Relaxed structures from a DFT study of a Si vacancy near the interface of HfO2/SiO2 on Si(110)

They can include metastable forms and reference structures, such as a clean host or a free molecule. Learned potentials proposed many of the starting structures, and made any amorphous part.

A periodic cell (H4Hf34O130Si121, charge +1, net moment 1 μB), relaxed in HSE06:
289
Lattice="10.8885 0 0 0 11.549 0 -0.6497 0.8591 35.8661" pbc="T T T"
Si 2.39 5.845 0.209
Si 8.005 5.996 0.337
Si 6.7 7.975 0.325
Si 2.548 9.85 0.293
Si 6.755 3.95 0.425
Si 1.165 7.903 0.352
Si 7.886 10.042 0.389
Si 2.573 2.122 0.518
Si 6.484 0.383 0.569
Si 8.105 2.037 0.595
Si 1.099 3.932 0.584
Si 1.241 0.194 0.716
Si 3.92 5.95 2.125
Si 5.289 7.905 2.241
Si 5.335 4.041 2.341
Si 9.334 5.982 2.316
Si 10.713 7.922 2.317
Si 3.87 9.8 2.279
Si 9.337 9.869 2.32
Si 5.166 0.201 2.445
Si 3.896 2.155 2.442
Si 9.448 2.079 2.492
Si 10.683 4.049 2.49
Si 10.786 0.162 2.677
Si 2.566 5.976 4.131
Si 7.998 5.989 4.242
Si 1.173 7.884 4.238
Si 6.618 7.901 4.201
Si 6.636 0.18 4.274
Si 2.506 2.137 4.341
Si 8.007 2.09 4.324
Si 1.189 4.078 4.347
Si 6.674 4.055 4.272
Si 2.531 9.797 4.251
Si 8.004 9.819 4.253
Si 1.214 0.173 4.639
Si 3.887 5.97 6.095
Si 5.263 7.858 6.121
Si 3.935 9.826 6.129
Si 5.279 0.204 6.175
Si 3.939 2.14 6.172
Si 5.283 4.069 6.153
Si 10.702 4.052 6.25
Si 9.341 5.974 6.161
Si 10.709 7.884 6.158
Si 9.34 9.81 6.219
Si 9.367 2.103 6.272
Si 10.712 11.705 6.667
Si 6.571 7.857 8.043
Si 7.947 2.146 8.124
Si 2.641 2.223 8.097
Si 6.604 4.07 8.077
Si 2.589 5.947 8.073
Si 7.976 5.971 8.056
Si 1.174 7.88 8.07
Si 2.702 9.616 8.09
Si 7.913 9.764 8.076
Si 6.621 11.741 8.083
Si 1.181 4.05 8.158
Si -0.157 11.701 9.383
Si 9.423 2.078 9.943
Si 9.402 5.979 9.904
Si 5.223 7.852 9.946
Si 9.358 9.836 9.906
Si 3.898 2.146 10.045
Si 5.305 4.036 10.016
Si 3.885 5.92 10.048
Si -0.167 7.907 9.979
Si 5.262 11.76 9.984
Si -0.18 4.05 10.075
Si 3.907 9.84 10.071
Si 1.093 11.724 11.467
Si 6.719 7.889 11.739
Si 2.334 2.148 11.807
Si 6.876 3.999 11.775
Si 8.078 5.986 11.785
Si 8.124 2.018 11.921
Si 1.228 7.853 11.866
Si 2.473 9.846 11.944
Si 8.049 9.838 11.883
Si 6.655 11.757 11.857
Si 2.525 5.924 11.993
Si 1.011 4.056 12.12
Si 5.367 4.055 13.483
Si -0.147 11.712 13.514
Si 5.127 0.416 13.604
Si 3.803 2.316 13.56
Si 5.397 8.006 13.633
Si 4.075 9.898 13.71
Si 4.096 5.988 13.766
Si 9.26 5.982 13.789
Si -0.098 7.764 13.767
Si 9.492 9.685 13.779
Si 9.218 1.881 14.049
Si 10.422 3.975 14.126
O 1.213 11.89 14.483
H 5.813 0.671 14.87
H 8.271 6.193 14.881
O 6.372 8.362 14.896
O 3.264 2.783 15.074
O 5.623 3.904 15.143
O 0.802 7.775 15.165
O 8.745 9.379 15.216
O 8.261 1.436 15.331
O 3.54 5.464 15.251
O 3.85 9.592 15.319
O 0.219 4.215 15.622
Si 4.108 4.008 15.81
Si 7.277 9.245 15.9
O 6.845 10.8 16.089
Si 1.263 11.564 16.066
O 0.438 10.18 16.195
Si 0.879 8.657 16.511
Si 7.64 0.584 16.598
O 2.719 11.361 16.721
Si 3.418 9.902 16.83
O 0.56 1.165 16.898
Si -0.147 4.477 17.169
O 2.355 8.717 17.161
O 9.384 5.353 17.334
O 7.189 8.488 17.302
O 4.051 3.896 17.39
O 6.574 1.443 17.485
O -0.125 8.132 17.628
O 8.82 11.65 17.591
O 1.04 5.252 17.944
O 10.435 3.127 17.989
O 4.474 9.938 18.048
Si 0.517 1.894 18.323
O 7.047 5.897 18.61
Si 8.633 5.75 18.689
O 1.954 2.299 18.959
Si 6.533 1.823 19.074
O 8.982 7.327 19.128
Hf 6.856 7.943 19.15
Si 10.467 8.026 19.194
O 7.31 3.191 19.316
Hf 3.659 3.716 19.321
Si 1.245 5.552 19.547
Hf 9.13 11.142 19.463
O -0.062 0.966 19.553
O 4.781 7.937 19.638
Si 4.221 9.508 19.617
O 5.026 2.065 19.715
O 2.83 5.568 19.77
O 7.721 9.636 19.827
O 7.284 0.631 19.924
O 0.602 7.009 19.899
O 10.371 9.448 19.953
O 8.985 4.994 20.073
O 2.737 9.816 20.117
O 0.564 4.401 20.44
O 5.014 4.795 20.485
Hf 6.989 4.561 20.715
O 5.245 10.173 20.666
Hf 1.615 1.45 21.04
O 6.701 6.736 20.986
O 3.002 2.943 21.092
Hf 4.496 6.661 21.405
O 9.039 11.307 21.499
Hf 6.918 10.78 21.558
O 3.177 12.034 21.776
Hf 10.098 4.675 21.906
Hf 4.593 2.107 21.961
O 6.392 3.07 22.048
O 3.092 7.977 22.006
O 0.722 11.201 21.967
O 9.551 7.461 22.083
Hf 2.491 10.001 22.132
Hf 9.997 9.446 22.211
O 8.078 5.046 22.505
O 7.783 9.22 22.539
O 5.668 12.012 22.612
O 9.453 2.896 22.685
O 1.021 2.151 22.797
O 3.408 5.59 22.773
Hf 7.739 7.139 22.793
O 0.951 8.791 22.932
O 0.526 5.562 22.967
O 5.609 7.407 23.084
Hf 10.14 0.889 23.232
Hf 1.785 6.987 23.441
O 3.761 2.898 23.693
Hf 7.579 2.916 23.745
O 3.797 10.024 23.746
O 8.243 1 23.885
O 9.773 10.495 23.872
O 5.982 4.694 24.442
Hf 4.017 4.848 24.514
Hf 4.888 8.494 24.615
O 6.294 10.124 24.633
Hf 4.984 11.681 24.57
Hf 1.916 2.296 24.72
O 8.332 6.755 24.745
O 6.058 1.878 24.804
O 3.338 7.111 24.82
O 0.206 1.15 25
O 3.145 0.788 25.25
O 2.098 4.276 25.255
O 0.689 6.804 25.358
Hf 8.287 10.538 25.424
O 7.954 3.531 25.641
Hf 7.152 5.457 26.003
O 5.861 7.09 25.996
O 9.721 9.227 26.01
Hf 9.805 7.345 26.118
O 8.906 12.026 26.479
O 3.898 5.413 26.649
O 4.502 9.228 26.587
O 5.259 11.807 26.634
Hf 6.456 2.354 26.748
Hf 1.762 5.675 26.794
O 1.606 2.054 26.879
O 7.367 9.853 27.089
Hf -0.087 12.074 27.057
O 4.424 2.561 27.226
O 8.593 6.139 27.318
Hf 3.256 0.807 27.406
O 6.235 4.286 27.401
O 1.738 10.838 27.376
Hf 4.453 7.337 27.458
O 0.152 4.687 27.578
O 2.44 7.541 27.608
Hf 5.706 10.206 27.906
O -0.135 7.436 27.99
Hf 1.12 9.048 28.284
Hf 4.41 4.193 28.432
O 6.864 1.651 28.52
O -0.412 1.765 28.488
O 2.47 4.557 28.467
O -0.47 10.479 28.537
Hf 1.045 3.058 28.697
O 5.319 8.513 28.94
Hf 9.769 5.685 28.979
O 4.904 6.072 29.035
O 4.289 11.439 29.012
O 2.633 1.835 29.267
O 8.263 4.622 29.737
O 8.079 11.315 29.705
Si 9.544 10.672 29.897
Si 7.328 1.171 29.978
O 0.201 4.348 30.142
O 1.748 8.97 30.093
O 4.667 3.302 30.349
O 9.259 9.211 30.426
Hf 4.103 1.142 30.586
O 9.717 6.757 30.645
Hf 5.351 7.243 30.639
O 8.337 2.201 30.681
O 6.027 0.918 30.896
O -0.456 11.515 30.95
O 7.214 7.598 31.032
Si 8.173 3.759 31.088
Si 8.779 7.917 31.227
O 3.985 8.404 31.411
Si 2.395 8.519 31.52
O 0.436 2.343 31.689
Si 0.053 3.922 31.714
Si 5.189 4.065 31.735
O 4.834 5.612 31.716
O 6.787 3.924 31.893
O 1.771 7.091 31.965
O 9.392 4.112 32.121
Si -0.197 0.933 32.196
O 3.308 11.819 32.166
O 1.102 4.688 32.676
O 2.002 9.563 32.679
O 8.968 8.288 32.795
O 4.434 3.151 32.872
O 9.339 1.155 33.049
Si 1.282 6.213 33.211
Si 2.299 11.065 33.176
O 0.887 11.842 33.195
O -0.18 6.614 33.746
Si 9.564 7.664 34.128
Si 4.355 3.074 34.49
O 2.27 6.407 34.511
Si 8.957 1.136 34.602
O 2.749 10.946 34.752
O 8.408 6.883 34.946
O 8.113 11.33 34.922
O 5.043 1.707 35.047
O 8.162 2.494 35.012
O 2.815 3.057 34.995
O 5.109 4.412 35.033
H 5.151 8.819 35
O 10.239 8.824 35.043
H -0.501 4.609 35.32
O -0.597 1.14 35.481

A periodic cell (H4Hf34O130Si121), relaxed in HSE06:
289
Lattice="10.8885 0 0 0 11.549 0 -0.6497 0.8591 35.8661" pbc="T T T"
Si 2.395 5.847 0.226
Si 6.706 7.977 0.342
Si 2.551 9.85 0.312
Si 6.757 3.95 0.436
Si 8.011 5.996 0.351
Si 1.168 7.903 0.365
Si 7.897 10.043 0.403
Si 2.582 2.119 0.532
Si 6.491 0.381 0.578
Si 8.11 2.037 0.607
Si 1.11 3.928 0.593
Si 1.244 0.196 0.733
Si 3.922 5.953 2.138
Si 5.334 4.044 2.349
Si 9.347 5.978 2.322
Si 5.293 7.906 2.257
Si 10.718 7.923 2.329
Si 3.87 9.8 2.298
Si 9.343 9.87 2.332
Si 5.17 0.2 2.451
Si 9.452 2.078 2.502
Si 3.9 2.154 2.457
Si 10.692 4.045 2.497
Si 10.792 0.163 2.696
Si 2.565 5.98 4.146
Si 8.011 5.987 4.245
Si 6.629 7.89 4.213
Si 6.64 0.177 4.281
Si 7.999 2.095 4.326
Si 6.676 4.059 4.278
Si 1.176 7.892 4.252
Si 2.542 9.803 4.281
Si 8.005 9.815 4.262
Si 2.509 2.132 4.358
Si 1.194 4.076 4.358
Si 1.211 0.171 4.671
Si 3.891 5.971 6.106
Si 5.266 7.866 6.121
Si 5.271 0.188 6.173
Si 3.948 2.134 6.187
Si 5.277 4.072 6.155
Si 9.356 5.979 6.169
Si 10.721 7.893 6.182
Si 3.937 9.801 6.167
Si 9.341 9.812 6.224
Si 9.356 2.106 6.271
Si 10.703 4.049 6.259
Si 10.688 0.17 6.695
Si 6.57 7.849 8.047
Si 2.622 2.155 8.096
Si 7.932 2.153 8.123
Si 6.601 4.074 8.077
Si 2.57 5.956 8.075
Si 7.978 5.973 8.057
Si 1.223 7.921 8.071
Si 2.599 9.813 8.083
Si 7.905 9.76 8.075
Si 6.617 11.741 8.082
Si 1.202 4.023 8.156
Si 10.708 11.716 9.36
Si 9.413 2.079 9.939
Si 9.415 5.983 9.899
Si 9.358 9.838 9.9
Si 3.906 2.139 10.03
Si 5.299 4.037 10.014
Si 3.888 5.92 10.041
Si -0.158 7.915 9.953
Si 5.225 7.857 9.957
Si 3.908 9.814 10.026
Si 5.255 11.743 9.985
Si -0.179 4.047 10.06
Si 1.092 11.721 11.44
Si 6.727 7.874 11.74
Si 2.34 2.142 11.796
Si 6.874 4 11.773
Si 8.091 5.981 11.784
Si 1.229 7.859 11.85
Si 6.657 11.754 11.848
Si 8.118 2.022 11.916
Si 2.482 9.849 11.909
Si 8.045 9.832 11.872
Si 2.522 5.928 11.981
Si 1.018 4.051 12.105
Si 5.365 4.059 13.478
Si -0.142 11.704 13.493
Si 5.13 0.412 13.594
Si 3.804 2.313 13.552
Si 5.394 8.005 13.624
Si -0.094 7.767 13.749
Si 4.067 9.898 13.684
Si 4.087 5.988 13.757
Si 9.276 5.976 13.783
Si 9.488 9.683 13.76
Si 9.227 1.878 14.032
Si 10.436 3.97 14.113
O 1.211 11.875 14.482
H 5.81 0.654 14.867
H 8.292 6.189 14.881
O 6.35 8.362 14.911
O 3.266 2.777 15.076
O 5.623 3.909 15.145
O 0.801 7.786 15.159
O 8.739 9.382 15.206
O 8.272 1.434 15.33
O 3.533 5.465 15.252
O 3.83 9.602 15.303
O 0.226 4.203 15.624
Si 4.105 4.01 15.798
Si 7.275 9.245 15.888
O 6.846 10.797 16.107
Si 1.258 11.562 16.062
O 0.427 10.185 16.224
Si 0.877 8.659 16.504
Si 7.644 0.587 16.586
O 2.71 11.362 16.733
Si 3.412 9.903 16.814
O 0.56 1.171 16.895
Si -0.141 4.472 17.163
O 2.354 8.717 17.16
O 9.393 5.352 17.34
O 7.2 8.488 17.3
O 4.048 3.9 17.387
O 6.58 1.447 17.483
O -0.118 8.12 17.628
O 8.818 11.659 17.597
O 1.045 5.244 17.949
O 10.437 3.13 18
O 4.472 9.932 18.037
Si 0.518 1.893 18.318
O 7.052 5.892 18.617
Si 8.639 5.749 18.689
O 1.955 2.299 18.961
Si 6.537 1.822 19.068
O 8.983 7.326 19.132
Hf 6.861 7.944 19.134
Si 10.471 8.023 19.189
O 7.315 3.189 19.321
Hf 3.659 3.714 19.306
Si 1.246 5.55 19.548
Hf 9.134 11.142 19.456
O -0.058 0.965 19.554
O 4.783 7.936 19.635
Si 4.219 9.507 19.603
O 5.029 2.067 19.712
O 2.832 5.568 19.778
O 7.722 9.635 19.828
O 7.286 0.632 19.924
O 0.6 7.005 19.905
O 10.372 9.444 19.953
O 8.988 4.996 20.078
O 2.737 9.811 20.113
O 0.568 4.399 20.448
O 5.014 4.791 20.481
Hf 6.99 4.563 20.712
O 5.241 10.176 20.655
Hf 1.616 1.454 21.034
O 6.696 6.733 20.988
O 3.003 2.943 21.09
Hf 4.494 6.657 21.393
Hf 6.916 10.777 21.546
O 9.039 11.306 21.498
O 3.177 12.033 21.769
Hf 10.097 4.677 21.907
Hf 4.594 2.105 21.951
O 6.391 3.071 22.049
O 3.091 7.974 22.004
O 0.723 11.201 21.966
O 9.548 7.459 22.087
Hf 2.49 10 22.123
Hf 9.993 9.444 22.206
O 8.076 5.044 22.508
O 7.78 9.22 22.538
O 5.668 12.01 22.609
O 9.454 2.896 22.685
O 1.021 2.149 22.796
O 3.408 5.59 22.773
Hf 7.733 7.139 22.79
O 0.95 8.791 22.927
O 0.525 5.563 22.971
O 5.605 7.408 23.085
Hf 10.141 0.887 23.227
Hf 1.785 6.988 23.437
O 3.761 2.895 23.691
Hf 7.58 2.917 23.742
O 3.796 10.024 23.742
O 8.245 1.001 23.886
O 9.773 10.494 23.87
O 5.978 4.694 24.443
Hf 4.014 4.844 24.511
Hf 4.884 8.494 24.612
O 6.291 10.125 24.632
Hf 4.982 11.682 24.565
Hf 1.915 2.293 24.718
O 8.328 6.753 24.745
O 6.058 1.877 24.801
O 3.335 7.114 24.819
O 0.206 1.147 24.998
O 3.144 0.786 25.249
O 2.096 4.273 25.254
O 0.687 6.803 25.358
Hf 8.286 10.539 25.42
O 7.95 3.532 25.64
Hf 7.148 5.457 26.003
O 5.859 7.091 25.995
O 9.714 9.223 26.006
Hf 9.803 7.342 26.117
O 8.908 12.024 26.477
O 3.896 5.413 26.647
O 4.5 9.229 26.587
O 5.256 11.809 26.633
Hf 6.45 2.355 26.746
Hf 1.76 5.673 26.793
O 1.604 2.053 26.88
O 7.363 9.857 27.085
Hf -0.087 12.075 27.056
O 4.42 2.563 27.224
O 8.591 6.137 27.317
Hf 3.255 0.807 27.408
O 6.232 4.286 27.401
O 1.736 10.838 27.377
Hf 4.45 7.338 27.457
O 0.152 4.687 27.578
O 2.437 7.54 27.608
Hf 5.704 10.206 27.907
O -0.139 7.438 27.989
Hf 1.115 9.047 28.288
Hf 4.409 4.193 28.437
O 6.862 1.653 28.517
O -0.415 1.768 28.484
O 2.469 4.555 28.466
O -0.473 10.481 28.537
Hf 1.042 3.058 28.703
O 5.32 8.512 28.938
Hf 9.766 5.685 28.983
O 4.902 6.073 29.034
O 4.287 11.44 29.011
O 2.63 1.833 29.267
O 8.261 4.62 29.733
O 8.073 11.315 29.696
Si 9.538 10.673 29.898
Si 7.324 1.171 29.975
O 0.199 4.352 30.141
O 1.742 8.966 30.095
O 4.663 3.301 30.351
O 9.252 9.212 30.423
Hf 4.099 1.141 30.594
O 9.71 6.761 30.642
Hf 5.349 7.241 30.643
O 8.334 2.2 30.677
O 6.025 0.916 30.892
O -0.467 11.52 30.948
O 7.21 7.599 31.032
Si 8.171 3.758 31.088
Si 8.775 7.92 31.235
O 3.981 8.404 31.402
Si 2.39 8.515 31.525
O 0.43 2.344 31.677
Si 0.053 3.924 31.716
Si 5.184 4.061 31.743
O 4.831 5.61 31.712
O 6.784 3.923 31.888
O 1.77 7.087 31.966
O 9.39 4.114 32.117
Si -0.203 0.935 32.199
O 3.309 11.813 32.166
O 1.104 4.688 32.672
O 2.002 9.564 32.678
O 8.967 8.294 32.797
O 4.434 3.146 32.875
O 9.338 1.161 33.054
Si 1.277 6.214 33.22
Si 2.299 11.064 33.187
O 0.89 11.844 33.182
O -0.194 6.608 33.726
Si 9.563 7.665 34.135
Si 4.364 3.069 34.502
O 2.262 6.414 34.513
Si 8.965 1.139 34.615
O 2.744 10.947 34.756
O 8.402 6.888 34.944
O 8.124 11.331 34.929
O 5.056 1.701 35.044
O 8.169 2.496 35.019
O 2.824 3.051 35
O 5.122 4.41 35.028
O -0.636 8.82 35.038
H 5.167 8.82 35.008
H -0.482 4.612 35.32
O -0.577 1.143 35.473

A periodic cell (H4Hf34O130Si121, charge -2), relaxed in HSE06:
289
Lattice="10.8885 0 0 0 11.549 0 -0.6497 0.8591 35.8661" pbc="T T T"
Si 2.473 5.843 0.259
Si 2.619 9.847 0.333
Si 6.831 3.944 0.438
Si 8.079 5.989 0.359
Si 1.234 7.897 0.391
Si 6.793 7.977 0.356
Si 7.987 10.042 0.443
Si 2.666 2.11 0.547
Si 6.57 0.372 0.595
Si 8.181 2.034 0.642
Si 1.19 3.92 0.618
Si 1.313 0.197 0.755
Si 4.016 5.949 2.165
Si 9.399 5.969 2.334
Si 5.394 7.907 2.272
Si 10.769 7.919 2.342
Si 3.972 9.786 2.279
Si 4.002 2.159 2.444
Si 5.436 4.032 2.361
Si 9.408 9.879 2.384
Si 5.265 0.195 2.474
Si 9.513 2.067 2.547
Si 10.75 4.038 2.509
Si -0.014 0.163 2.721
Si 2.614 5.979 4.152
Si 8.04 5.978 4.249
Si 6.72 7.921 4.244
Si 2.615 9.809 4.221
Si 6.732 0.172 4.321
Si 2.589 2.131 4.31
Si 6.763 4.011 4.312
Si 1.233 7.9 4.261
Si 8.145 2.057 4.445
Si 1.25 4.067 4.371
Si 8.143 9.835 4.375
Si 1.32 0.174 4.677
Si 5.306 4.055 6.15
Si 3.944 5.975 6.112
Si 5.299 7.887 6.114
Si 3.947 9.799 6.148
Si 5.284 0.197 6.163
Si 3.948 2.147 6.198
Si 9.385 5.977 6.155
Si 10.726 7.894 6.174
Si 10.717 4.05 6.26
Si 9.591 9.96 6.309
Si 9.614 1.962 6.374
Si 0.546 0.176 7.107
Si 2.352 1.958 7.92
Si 2.345 9.978 7.878
Si 7.98 5.977 8.037
Si 1.25 7.904 8.034
Si 6.609 7.885 8.034
Si 7.983 9.787 8.04
Si 6.646 0.194 8.063
Si 8.005 2.135 8.099
Si 1.244 4.03 8.126
Si 6.638 4.048 8.062
Si 2.573 5.959 8.063
Si 10.657 11.729 9.523
Si 3.758 2.097 9.865
Si 5.22 3.988 9.938
Si 9.407 5.991 9.884
Si -0.166 7.928 9.917
Si 5.157 7.931 9.884
Si 9.328 9.841 9.948
Si 3.763 9.877 9.859
Si 5.192 11.754 9.91
Si 9.383 2.092 9.998
Si 10.703 4.052 10.026
Si 3.898 5.935 10.008
Si 1.042 11.734 11.516
Si 6.781 3.999 11.733
Si 8.008 5.989 11.724
Si 6.634 7.895 11.709
Si 2.323 2.145 11.763
Si 1.206 7.87 11.823
Si 6.591 11.764 11.795
Si 8.042 2.045 11.928
Si 7.971 9.829 11.876
Si 2.456 9.865 11.854
Si 2.506 5.939 11.95
Si 1.004 4.058 12.076
Si 3.776 2.325 13.532
Si 5.32 4.08 13.474
Si -0.19 11.706 13.531
Si 5.097 0.419 13.564
Si 5.333 8.007 13.615
Si 4.023 9.911 13.642
Si 9.218 5.98 13.725
Si -0.147 7.778 13.702
Si 9.423 9.688 13.749
Si 4.03 5.996 13.756
Si 9.174 1.886 14.023
Si 10.401 3.98 14.066
O 1.158 11.86 14.546
H 5.809 0.635 14.828
H 8.265 6.187 14.854
O 6.279 8.363 14.928
O 3.231 2.772 15.076
O 0.729 7.797 15.143
O 5.586 3.927 15.154
O 8.7 9.364 15.221
O 3.477 5.471 15.265
O 3.748 9.657 15.279
O 8.237 1.457 15.362
O 0.176 4.215 15.61
Si 4.062 4.014 15.779
Si 7.23 9.238 15.873
O 6.811 10.79 16.134
Si 1.2 11.548 16.111
O 0.364 10.178 16.305
Si 0.832 8.643 16.492
Si 7.601 0.59 16.58
Si 3.36 9.893 16.798
O 2.642 11.347 16.814
O 0.502 1.163 16.941
Si -0.173 4.483 17.14
O 2.317 8.688 17.141
O 9.362 5.365 17.348
O 7.159 8.483 17.303
O 4.008 3.899 17.386
O 6.535 1.438 17.499
O -0.138 8.074 17.635
O 8.769 11.669 17.62
O 10.408 3.157 18.014
O 1.013 5.247 17.95
O 4.432 9.901 18.024
Si 0.477 1.915 18.337
O 7.026 5.885 18.641
Si 8.616 5.751 18.695
O 1.922 2.31 18.978
Si 6.512 1.818 19.072
O 8.952 7.329 19.148
Hf 6.837 7.949 19.119
Si 10.449 8.015 19.189
O 7.291 3.184 19.331
Hf 3.631 3.714 19.289
Si 1.218 5.546 19.544
Hf 9.116 11.149 19.453
O -0.097 0.998 19.589
O 4.758 7.926 19.645
Si 4.188 9.496 19.588
O 5.004 2.066 19.725
O 2.804 5.566 19.781
O 7.699 9.637 19.832
O 7.264 0.636 19.942
O 0.565 6.994 19.925
O 10.35 9.44 19.953
O 8.966 4.998 20.087
O 2.709 9.798 20.118
O 0.548 4.395 20.456
O 4.99 4.789 20.482
O 5.211 10.176 20.64
Hf 6.966 4.565 20.71
Hf 1.597 1.466 21.037
O 6.668 6.727 21.005
O 2.984 2.946 21.099
Hf 4.477 6.652 21.387
Hf 6.891 10.766 21.53
O 9.017 11.3 21.508
O 3.158 12.032 21.765
Hf 4.577 2.103 21.94
Hf 10.078 4.683 21.906
O 3.076 7.973 22.012
O 0.705 11.201 21.97
O 6.371 3.071 22.055
O 9.527 7.453 22.094
Hf 2.472 10.001 22.12
Hf 9.969 9.441 22.202
O 8.055 5.037 22.517
O 7.761 9.215 22.54
O 5.652 12.006 22.606
O 9.442 2.896 22.682
O 1.009 2.149 22.809
O 3.393 5.589 22.78
Hf 7.71 7.136 22.793
O 0.931 8.788 22.925
O 0.509 5.564 22.975
O 5.586 7.411 23.096
Hf 10.13 0.884 23.227
Hf 1.773 6.988 23.436
O 3.749 2.894 23.696
Hf 7.569 2.923 23.738
O 3.782 10.026 23.744
O 8.241 1.008 23.901
O 9.761 10.492 23.869
O 5.968 4.697 24.449
Hf 4.003 4.841 24.513
Hf 4.865 8.497 24.617
O 6.28 10.126 24.636
Hf 4.977 11.684 24.564
Hf 1.909 2.289 24.725
O 8.32 6.747 24.747
O 6.049 1.881 24.798
O 3.321 7.118 24.823
O 0.203 1.137 25.001
O 3.141 0.783 25.254
O 2.087 4.27 25.259
O 0.682 6.798 25.36
Hf 8.279 10.542 25.418
O 7.942 3.536 25.638
Hf 7.142 5.46 26.008
O 5.854 7.094 25.999
O 9.7 9.216 25.998
Hf 9.798 7.337 26.116
O 8.912 12.018 26.481
O 3.893 5.413 26.648
O 4.492 9.23 26.597
O 5.26 11.812 26.634
Hf 6.442 2.358 26.744
Hf 1.759 5.671 26.799
O 1.604 2.049 26.886
O 7.359 9.857 27.081
Hf -0.083 12.072 27.061
O 4.417 2.567 27.223
O 8.59 6.135 27.318
Hf 3.259 0.808 27.418
O 6.228 4.289 27.406
O 1.743 10.836 27.383
Hf 4.452 7.335 27.467
O 0.156 4.682 27.58
O 2.44 7.536 27.611
Hf 5.704 10.204 27.915
O -0.135 7.437 27.982
Hf 1.12 9.043 28.295
O 6.87 1.671 28.513
O -0.415 1.77 28.482
Hf 4.41 4.189 28.451
O 2.471 4.549 28.468
O -0.469 10.475 28.532
Hf 1.044 3.053 28.724
O 5.346 8.502 28.935
Hf 9.774 5.686 28.991
O 4.901 6.07 29.039
O 4.297 11.443 29.012
O 2.64 1.834 29.269
O 8.277 4.612 29.73
O 8.074 11.317 29.666
Si 9.535 10.671 29.892
Si 7.337 1.175 29.967
O 0.213 4.37 30.138
O 1.75 8.946 30.092
O 4.678 3.303 30.354
O 9.234 9.209 30.404
Hf 4.116 1.145 30.61
O 9.716 6.77 30.632
O 8.352 2.196 30.668
Hf 5.366 7.23 30.659
O 6.042 0.913 30.883
O -0.476 11.521 30.936
Si 8.195 3.752 31.09
O 7.224 7.593 31.057
Si 8.79 7.926 31.254
O 4.001 8.408 31.381
Si 2.408 8.498 31.527
O 0.442 2.341 31.624
Si 0.08 3.925 31.718
O 4.85 5.6 31.715
Si 5.206 4.051 31.76
O 6.808 3.924 31.879
O 1.817 7.059 31.956
O 9.415 4.112 32.109
O 3.341 11.781 32.147
Si -0.189 0.937 32.189
O 1.147 4.671 32.66
O 2.016 9.552 32.664
O 9.018 8.312 32.798
O 4.477 3.115 32.875
O 9.372 1.173 33.057
O 0.929 11.843 33.128
Si 1.318 6.199 33.23
Si 2.325 11.049 33.186
O -0.17 6.592 33.666
Si 9.623 7.665 34.139
Si 4.429 3.048 34.523
O 2.297 6.415 34.509
Si 9.051 1.143 34.647
O 2.774 10.942 34.736
O 8.462 6.888 34.932
O 5.13 1.682 35.044
O 2.882 3.035 34.985
O 5.2 4.392 35.011
O -0.535 8.804 35.015
H 5.259 8.834 35.015
O 8.229 11.328 34.964
O 8.261 2.499 35.051
H -0.369 4.622 35.314
O -0.446 1.155 35.419
